Calculated properties

r2SCAN meta-GGA run on Ca4YZn5 (space group P4/mmm) finished: unscreened plasma energy of free electrons = 5.20 eV, least unscreened plasma energy over polarisations = 4.70 eV, lowest plasmon = 11.85 eV, plasmonic quality −ε1/ε2 at 633 nm = 0.36, sunlight absorbed by an opaque piece = 35 %, daylight through a 10 nm film = 37 %
r2SCAN meta-GGA run on TiNbRhAu (space group P4mm) finished: unscreened plasma energy of free electrons = 5.30 eV, least unscreened plasma energy over polarisations = 4.45 eV, lowest plasmon = 11.83 eV, plasmonic quality −ε1/ε2 at 633 nm = 0.24, sunlight absorbed by an opaque piece = 36 %, daylight through a 10 nm film = 21 %
r2SCAN meta-GGA run on La7Rh5 (space group C2/m) finished: unscreened plasma energy of free electrons = 2.77 eV, least unscreened plasma energy over polarisations = 2.62 eV, lowest plasmon = 10.59 eV, sunlight absorbed by an opaque piece = 45 %, daylight through a 10 nm film = 22 %, width of hyperbolic range = 0.00 eV
r2SCAN meta-GGA run on YCoRuGa2 (space group I-4m2) finished: unscreened plasma energy of free electrons = 2.28 eV, least unscreened plasma energy over polarisations = 1.72 eV, lowest plasmon = 14.39 eV, plasmonic quality −ε1/ε2 at 633 nm = 0.07, sunlight absorbed by an opaque piece = 45 %, daylight through a 10 nm film = 28 %
r2SCAN meta-GGA run on NiRh3 (space group I4/mmm) finished: unscreened plasma energy of free electrons = 6.38 eV, least unscreened plasma energy over polarisations = 5.63 eV, lowest plasmon = 8.91 eV, plasmonic quality −ε1/ε2 at 633 nm = 1.0, sunlight absorbed by an opaque piece = 20 %, daylight through a 10 nm film = 11 %
r2SCAN meta-GGA run on YZr2Ga9 (space group P4/mmm) finished: unscreened plasma energy of free electrons = 6.02 eV, lowest plasmon = 14.87 eV, plasmonic quality −ε1/ε2 at 633 nm = 0.14, sunlight absorbed by an opaque piece = 31 %, daylight through a 10 nm film = 17 %, width of hyperbolic range = 0.00 eV
r2SCAN meta-GGA run on Sr3Zn4Ge2 (space group C2/m) finished: unscreened plasma energy of free electrons = 3.34 eV, least unscreened plasma energy over polarisations = 2.67 eV, lowest plasmon = 11.66 eV, plasmonic quality −ε1/ε2 at 633 nm = 0.29, sunlight absorbed by an opaque piece = 50 %, daylight through a 10 nm film = 36 %
r2SCAN meta-GGA run on Rh6Sn3B2Bi2 (space group P-62m) finished: unscreened plasma energy of free electrons = 2.89 eV, least unscreened plasma energy over polarisations = 2.41 eV, lowest plasmon = 15.59 eV, plasmonic quality −ε1/ε2 at 633 nm = 0.03, sunlight absorbed by an opaque piece = 43 %, daylight through a 10 nm film = 29 %
r2SCAN meta-GGA run on CaNiGeH (space group P4/nmm) finished: unscreened plasma energy of free electrons = 4.32 eV, least unscreened plasma energy over polarisations = 1.32 eV, lowest plasmon = 14.79 eV, plasmonic quality −ε1/ε2 at 633 nm = 0.23, sunlight absorbed by an opaque piece = 51 %, daylight through a 10 nm film = 48 %
r2SCAN meta-GGA run on Nb5ZnB2 (space group I4/mcm) finished: unscreened plasma energy of free electrons = 3.11 eV, least unscreened plasma energy over polarisations = 3.05 eV, lowest plasmon = 20.74 eV, sunlight absorbed by an opaque piece = 42 %, daylight through a 10 nm film = 21 %, width of hyperbolic range = 0.00 eV
r2SCAN meta-GGA run on SrMg2PtAu (space group I4mm) finished: unscreened plasma energy of free electrons = 5.45 eV, least unscreened plasma energy over polarisations = 4.97 eV, lowest plasmon = 7.71 eV, plasmonic quality −ε1/ε2 at 633 nm = 0.61, sunlight absorbed by an opaque piece = 33 %, daylight through a 10 nm film = 39 %
r2SCAN meta-GGA run on Ti2NbAu (space group P4/mmm) finished: unscreened plasma energy of free electrons = 4.55 eV, least unscreened plasma energy over polarisations = 3.89 eV, lowest plasmon = 14.74 eV, plasmonic quality −ε1/ε2 at 633 nm = 0.57, sunlight absorbed by an opaque piece = 34 %, daylight through a 10 nm film = 21 %
r2SCAN meta-GGA run on Zr4Zn (space group I4/m) finished: unscreened plasma energy of free electrons = 3.28 eV, lowest plasmon = 15.58 eV, plasmonic quality −ε1/ε2 at 633 nm = 0.13, sunlight absorbed by an opaque piece = 36 %, daylight through a 10 nm film = 18 %, width of hyperbolic range = 0.00 eV
r2SCAN meta-GGA run on Cu5Au6Zn (space group Immm) finished: unscreened plasma energy of free electrons = 8.64 eV, least unscreened plasma energy over polarisations = 8.27 eV, plasmonic quality −ε1/ε2 at 633 nm = 2.2, sunlight absorbed by an opaque piece = 19 %, daylight through a 10 nm film = 47 %, width of hyperbolic range = 0.00 eV
r2SCAN meta-GGA run on Ti6NiC4 (space group Cmcm) finished: unscreened plasma energy of free electrons = 2.81 eV, least unscreened plasma energy over polarisations = 1.60 eV, lowest plasmon = 11.73 eV, sunlight absorbed by an opaque piece = 47 %, daylight through a 10 nm film = 27 %, width of hyperbolic range = 0.00 eV
r2SCAN meta-GGA run on NbCoNiZn (space group F-43m) finished: unscreened plasma energy of free electrons = 2.89 eV, lowest plasmon = 15.84 eV, sunlight absorbed by an opaque piece = 45 %, daylight through a 10 nm film = 21 %, mean interband ε2 from 800 to 2500 nm = 22
r2SCAN meta-GGA run on Ta2Ru5CuB2 (space group P4/mbm) finished: unscreened plasma energy of free electrons = 3.37 eV, least unscreened plasma energy over polarisations = 2.62 eV, sunlight absorbed by an opaque piece = 44 %, daylight through a 10 nm film = 15 %, width of hyperbolic range = 0.00 eV, mean interband ε2 from 800 to 2500 nm = 29
r2SCAN meta-GGA run on CuAgAu2 (space group Pmm2) finished: unscreened plasma energy of free electrons = 7.96 eV, least unscreened plasma energy over polarisations = 7.66 eV, plasmonic quality −ε1/ε2 at 633 nm = 1.5, sunlight absorbed by an opaque piece = 21 %, daylight through a 10 nm film = 41 %, width of hyperbolic range = 0.00 eV
r2SCAN meta-GGA run on TiTaMoCo (space group F-43m) finished: unscreened plasma energy of free electrons = 3.73 eV, least unscreened plasma energy over polarisations = 3.68 eV, lowest plasmon = 15.68 eV, sunlight absorbed by an opaque piece = 38 %, daylight through a 10 nm film = 12 %, mean interband ε2 from 800 to 2500 nm = 49
r2SCAN meta-GGA run on Ba2Cu3 (space group R-3m) finished: unscreened plasma energy of free electrons = 3.41 eV, least unscreened plasma energy over polarisations = 3.34 eV, lowest plasmon = 6.94 eV, plasmonic quality −ε1/ε2 at 633 nm = 0.35, sunlight absorbed by an opaque piece = 45 %, daylight through a 10 nm film = 48 %
r2SCAN meta-GGA run on AcPd4Cd (space group F-43m) finished: unscreened plasma energy of free electrons = 3.73 eV, lowest plasmon = 10.28 eV, sunlight absorbed by an opaque piece = 43 %, daylight through a 10 nm film = 20 %, mean interband ε2 from 800 to 2500 nm = 29
r2SCAN meta-GGA run on θ-CuGa2 (space group P4/mmm) finished: unscreened plasma energy of free electrons = 7.91 eV, least unscreened plasma energy over polarisations = 6.54 eV, lowest plasmon = 14.66 eV, plasmonic quality −ε1/ε2 at 633 nm = 0.13, sunlight absorbed by an opaque piece = 29 %, daylight through a 10 nm film = 11 %
r2SCAN meta-GGA run on Y2Ni3CuSn4 (space group P-4m2) finished: unscreened plasma energy of free electrons = 4.97 eV, least unscreened plasma energy over polarisations = 4.56 eV, lowest plasmon = 14.54 eV, sunlight absorbed by an opaque piece = 44 %, daylight through a 10 nm film = 35 %, width of hyperbolic range = 0.00 eV
r2SCAN meta-GGA run on Pd5Cu2Bi (space group I4/mmm) finished: unscreened plasma energy of free electrons = 4.18 eV, least unscreened plasma energy over polarisations = 4.04 eV, plasmonic quality −ε1/ε2 at 633 nm = 0.31, sunlight absorbed by an opaque piece = 36 %, daylight through a 10 nm film = 20 %, width of hyperbolic range = 0.00 eV
r2SCAN meta-GGA run on Sc6IrAl5 (space group Cmmm) finished: unscreened plasma energy of free electrons = 2.01 eV, least unscreened plasma energy over polarisations = 1.89 eV, lowest plasmon = 14.69 eV, plasmonic quality −ε1/ε2 at 633 nm = 0.04, sunlight absorbed by an opaque piece = 43 %, daylight through a 10 nm film = 20 %
r2SCAN meta-GGA run on Y3Mg3IrCuAg (space group P-6) finished: unscreened plasma energy of free electrons = 3.28 eV, least unscreened plasma energy over polarisations = 2.62 eV, lowest plasmon = 12.19 eV, plasmonic quality −ε1/ε2 at 633 nm = 0.48, sunlight absorbed by an opaque piece = 36 %, daylight through a 10 nm film = 32 %
r2SCAN meta-GGA run on Au4In2SnBi (space group Fmmm) finished: unscreened plasma energy of free electrons = 8.36 eV, least unscreened plasma energy over polarisations = 8.15 eV, lowest plasmon = 9.86 eV, plasmonic quality −ε1/ε2 at 633 nm = 0.93, sunlight absorbed by an opaque piece = 16 %, daylight through a 10 nm film = 15 %
r2SCAN meta-GGA run on ErIr3B2 (space group P6/mmm) finished: unscreened plasma energy of free electrons = 4.44 eV, least unscreened plasma energy over polarisations = 3.29 eV, lowest plasmon = 22.11 eV, sunlight absorbed by an opaque piece = 43 %, daylight through a 10 nm film = 23 %, width of hyperbolic range = 0.00 eV
r2SCAN meta-GGA run on Au7Al5 (space group C2/m) finished: unscreened plasma energy of free electrons = 5.47 eV, least unscreened plasma energy over polarisations = 5.25 eV, lowest plasmon = 12.66 eV, plasmonic quality −ε1/ε2 at 633 nm = 0.41, sunlight absorbed by an opaque piece = 30 %, daylight through a 10 nm film = 17 %
r2SCAN meta-GGA run on LaCuIn (space group P-62m) finished: unscreened plasma energy of free electrons = 2.54 eV, least unscreened plasma energy over polarisations = 2.14 eV, lowest plasmon = 12.03 eV, plasmonic quality −ε1/ε2 at 633 nm = 0.05, sunlight absorbed by an opaque piece = 41 %, daylight through a 10 nm film = 20 %
r2SCAN meta-GGA run on SrZrP2 (space group R-3m) finished: unscreened plasma energy of free electrons = 1.76 eV, least unscreened plasma energy over polarisations = 1.50 eV, lowest plasmon = 15.95 eV, sunlight absorbed by an opaque piece = 59 %, daylight through a 10 nm film = 42 %, width of hyperbolic range = 0.00 eV
r2SCAN meta-GGA run on TaCoIrCu (space group F-43m) finished: unscreened plasma energy of free electrons = 3.53 eV, lowest plasmon = 15.94 eV, sunlight absorbed by an opaque piece = 44 %, daylight through a 10 nm film = 21 %, mean interband ε2 from 800 to 2500 nm = 37